formula & case & theory & remark & result \\
\hline
N on Si's site near the interface of Al2O3 on Si(001) & 3.5 Å into the Si from interface 1, the upper (001) face of Si against Al2O3 & TASK & one site in one model; includes a wider rearrangement of the stack; the same calculation in HSE06 missed its lab check & +1/0 CTL with respect to the VBM of Si 0.42 eV \\
an O vacancy near the interface of Hf0.5Zr0.5O2/SiO2 on Si(001) & 2.3 Å into the amorphous SiO2 from interface 3, the second interface of SiO2 with Hf0.5Zr0.5O2, at a site bonded to 2 Si & HSE06 hybrid DFT & one site in one model; one charge is only metastable; not converged with the cell's size; this method missed its lab check & +1/0 CTL with respect to the VBM of Si -1.02 eV; separation of the Si conduction-band bottom from the +1/0 charge-state transition level, E$_{CBM}$ − ε 2.14 eV; thermodynamic transition level ε(+1/0) relative to the valence band maximum of amorphous Hf$_{0.5}$Zr$_{0.5}$O$_{2}$ 2.27 eV; trap depth below the conduction band of amorphous Hf$_{0.5}$Zr$_{0.5}$O$_{2}$, +1/0 transition 3.04 eV; thermodynamic transition level ε(+1/0) relative to the valence band maximum of amorphous SiO$_{2}$ 2.81 eV; trap depth below the conduction band of amorphous SiO$_{2}$, +1/0 transition 4.66 eV \\